At the PBEsol+D3 level, Te2As2Se (R-3m) shows a lowest optical-branch frequency at the BZ center (negative for an imaginary mode) of 60.79 1/cm.
According to HSE06, ThCdF6 (Fm-3m) has a lowest optical-branch frequency at the BZ center (negative for an imaginary mode) of 25.93 1/cm.
At the PBEsol level, V5NbHf2S12 (P1) (+1.2% biaxial strain in the (001) plane) shows a lowest optical-branch frequency at the BZ center (negative for an imaginary mode) of 65.47 1/cm.
At the SevenNet-0 (machine-learned potential) level, LaNiAs (P63/mmc) shows a lowest optical-branch frequency at the BZ center (negative for an imaginary mode) of 65.72 1/cm.
According to WC, HfLi2O3 (Cmmm) has a lowest optical-branch frequency at the BZ center (negative for an imaginary mode) of 223.7 1/cm.
At the PBEsol level, Ag3Y2 (I4/mmm) shows a lowest optical-branch frequency at the BZ center (negative for an imaginary mode) of 82.62 1/cm, an ab-plane electron-phonon resistivity at 300 K of 23.73 μΩ-cm, an e-ph resistivity at 300 K (I ∥ c) of 27.67 μΩ-cm, a λe-ph of 0.402 and an electron mean free path at 300 K of 6.446 nm.
At the PBEsol level, Al3GaIn2N6 (P3m1) shows a lowest optical-branch frequency at the BZ center (negative for an imaginary mode) of 58.45 1/cm.
At the B3LYP+SOC level, MgHgTe2 (P-4m2) shows a lowest optical-branch frequency at the BZ center (negative for an imaginary mode) of 36.61 1/cm.
At the r2SCAN level, PtIr2Ti3 (P4/mmm) (+2.4% biaxial strain in the (001) plane, other dimensions held) shows a lowest optical-branch frequency at the BZ center (negative for an imaginary mode) of 53.96 1/cm.
At the PBEsol level, ZnMgSeS (P1) shows a lowest optical-branch frequency at the BZ center (negative for an imaginary mode) of 54.03 1/cm.
At the r2SCAN level, Y2CF2 (P-3m1) shows a lowest optical-branch frequency at the BZ center (negative for an imaginary mode) of 139.0 1/cm, an average ε∞ of 6.110 and an isotropically averaged refractive index n(λ → ∞) of 2.472.
At the HSE06 level, HfZr2N (Immm) shows a lowest optical-branch frequency at the BZ center (negative for an imaginary mode) of 121.2 1/cm.
According to r2SCAN, SnY2Te4 (C2/m) has a lowest optical-branch frequency at the BZ center (negative for an imaginary mode) of 45.71 1/cm.
According to PET-MAD-S 1.6 (machine-learned potential), Cd5Se4Te (R-3m) has a lowest optical-branch frequency at the BZ center (negative for an imaginary mode) of 36.83 1/cm.
According to SevenNet-l3i5 (machine-learned potential), Heusler SnPd2Hf (+0.8% biaxial strain in the (001) plane) has a lowest optical-branch frequency at the BZ center (negative for an imaginary mode) of 57.51 1/cm.
According to PBEsol, BNbO4 (F-43m) has a lowest optical-branch frequency at the BZ center (negative for an imaginary mode) of 36.25 1/cm, an average ε∞ of 2.833, an isotropically averaged refractive index n(λ → ∞) of 1.683 and a birefringence Δn (ne − no) of 0.000.